Calculated properties

formula  case  method  remark  transition level ε(+1/−1) measured down from the CBM [eV]
Cl_O defect in amorphous InGaZnO4  at an O site originally bonded to Zn at 1.97 Å, In at 2.06 Å, In at 2.20 Å, In at 2.21 Å  DD-PBE0  a learned potential made the glass; not checked against measurements; one site in one model  -0.01